First-principles data

When CaAuBi (space group P63/mmc) is calculated with r2SCAN+rVV10, the density is 9.24 g/cm³, the energy above competing phases is 89 meV/atom, the cohesive energy is 3.56 eV/atom and the states at Fermi level is 0.06 per eV per atom.